First-principles data

PBE run on monoclinic In8P7As in Cm, ε_biax = -3% in the (010) plane finished: conduction-band effective mass = 0.04 m_e
GLLB-SC run on trigonal Zn3S2Se in P3m1, ε_biax = +1.2% in the (0001) plane finished: calculated electronic band gap = 2.6 eV
PBE+D3(BJ) run on TiReS2Te2 in P-6m2 finished: DOS within ~0.2 eV of EF = 0.916 states/eV per atom
PET-OMat-S (machine-learned potential) run on orthorhombic Li6SbPTe8 in Amm2 finished: formation energy per atom = -0.5 eV/atom
TPSS run on rhombohedral Al7PAs5Sb in R3m finished: conduction-band effective mass = 0.33 m_e
PBE run on monoclinic SnGeSi2O8 in C2 finished: frequency of the lowest Γ-point optical mode (negative values denote imaginary frequencies) = 61.47 cm^-1
LDA run on trigonal Zn3SSeTe in P3m1 finished: conduction-band effective mass = 0.10 m_e
r²SCAN run on tetragonal BaAl2TiO6 in P4/mmm finished: ρ = 5.420 g/cm^3, mean nearest-neighbor separation = 1.981 Å, lattice parameter along the a axis = 3.727 Å, cell length c = 7.392 Å, average distance from the Ti site to its 12 nearest neighbors = 2.495 Å